orthorhombic CaMnO3(100) on top of cubic HfO2(110) by r²SCAN+rVV10 => W_sep 1.79 J/m², shortest nearest-neighbour distance across the interface 2.10 Å, interface dipole 0.656 eV
tetragonal Ba2ZnN2(001) on top of cubic NaBr(100) by r²SCAN+rVV10 => W_sep 0.623 J/m², shortest nearest-neighbour distance across the interface 2.66 Å, interface dipole -2.51 eV
palmierite-type Ba3P2O8(0001) on top of tetragonal SnO2(101) by r²SCAN+rVV10 => W_sep 0.480 J/m², shortest nearest-neighbour distance across the interface 2.91 Å, interface dipole -1.24 eV
P-6m2 WC(10-10) on Pm-3m NdZn(110) by r²SCAN+rVV10 => W_sep 3.40 J/m², shortest nearest-neighbour distance across the interface 2.05 Å, ΔΦ (film relative to the substrate) 2.07 eV
C15 MgCu2(110) on top of CrB-type NiB(110) by r²SCAN+rVV10 => W_sep 3.67 J/m², shortest nearest-neighbour distance across the interface 2.03 Å, ΔΦ (film relative to the substrate) -0.645 eV
tetragonal Ti5Se4(110) on top of fcc Cu(110), lattice match 2 by r²SCAN+rVV10 => W_sep 1.62 J/m², shortest nearest-neighbour distance across the interface 2.29 Å, ΔΦ (film relative to the substrate) -0.848 eV
hexagonal Mg(10-11) on top of orthorhombic Ca2Si(001) by r²SCAN+rVV10 (remark: this method failed a lab check: work of separation) => W_sep 1.08 J/m²
tetragonal Sn(110) on top of rhombohedral NaScO2(10-14), lattice match 2 by r²SCAN+rVV10 (remark: this method failed a lab check: work of separation) => W_sep 0.493 J/m²
orthorhombic CaZrO3(010) on top of cubic GaAs(100), lattice match 2 by r²SCAN+rVV10 => W_sep 1.32 J/m², shortest nearest-neighbour distance across the interface 1.88 Å, interface dipole -1.04 eV
Pmc21 ScAlN2(010) [wurtzite (10-10)] on I4/m Ba2CaWO6(112) by r²SCAN+rVV10 => W_sep 1.89 J/m², shortest nearest-neighbour distance across the interface 1.99 Å, interface dipole -0.0552 eV
tetragonal FePt(001) on top of cubic KMgF3(100) by r²SCAN+rVV10 (remark: this method failed a lab check: work of separation) => W_sep 1.05 J/m²
fluorite CaF2(111) on top of fluorite ThO2(111) by r²SCAN+rVV10 => W_sep 1.64 J/m², shortest nearest-neighbour distance across the interface 2.37 Å, interface dipole -0.00882 eV
tetragonal Sn(101) on top of monoclinic Nb2Se(001) by r²SCAN+rVV10 => W_sep 0.976 J/m², shortest nearest-neighbour distance across the interface 2.96 Å, ΔΦ (film relative to the substrate) 0.835 eV
Fm-3m Na2O(111) on P-6m2 InSe(0001) by r²SCAN+rVV10 => W_sep 0.332 J/m², shortest nearest-neighbour distance across the interface 3.30 Å, interface dipole -1.14 eV
tetragonal Cu2ZnGeSe4(001) on top of cubic MgS(100) by r²SCAN+rVV10 => W_sep 0.430 J/m², shortest nearest-neighbour distance across the interface 2.31 Å, interface dipole 0.721 eV
monoclinic LaNbO4(22-1) on top of rhombohedral InSe(0001) by r²SCAN+rVV10 => W_sep 0.422 J/m², shortest nearest-neighbour distance across the interface 2.28 Å, interface dipole -0.196 eV
chalcopyrite AgAlTe2(110) on top of cubic BaF2(110) by r²SCAN+rVV10 => W_sep 0.753 J/m², shortest nearest-neighbour distance across the interface 1.73 Å, interface dipole 2.11 eV
cubic AuZn(110) on top of cubic PdCu3(110) by r²SCAN+rVV10 => W_sep 3.07 J/m², shortest nearest-neighbour distance across the interface 2.49 Å, ΔΦ (film relative to the substrate) 0.494 eV
fcc Au(100) on top of tetragonal Zr2Si(001) by r²SCAN+rVV10 => W_sep 4.25 J/m², shortest nearest-neighbour distance across the interface 2.82 Å, ΔΦ (film relative to the substrate) 1.07 eV
orthorhombic V3B4(001) on top of cubic SrMg(100) by r²SCAN+rVV10 => W_sep 2.52 J/m², shortest nearest-neighbour distance across the interface 2.50 Å, ΔΦ (film relative to the substrate) 0.719 eV
C49 ZrSi2(010) on top of corundum-type Mg4Nb2O9(0001) by r²SCAN+rVV10 (remark: this method failed a lab check: work of separation) => W_sep 1.07 J/m²
cubic GaP(110) on top of chalcopyrite CaGeN2(110), lattice match 2 by r²SCAN+rVV10 => W_sep 1.19 J/m², shortest nearest-neighbour distance across the interface 1.90 Å, interface dipole 1.52 eV
TiSi2(010) [Cmcm] on top of hexagonal ZnO(10-10) by r²SCAN+rVV10 (remark: this method failed a lab check: work of separation) => W_sep 2.07 J/m²
cubic CdTe(110) on top of monoclinic V2O5(001) by r²SCAN+rVV10 => W_sep 0.438 J/m², shortest nearest-neighbour distance across the interface 2.33 Å, interface dipole -1.90 eV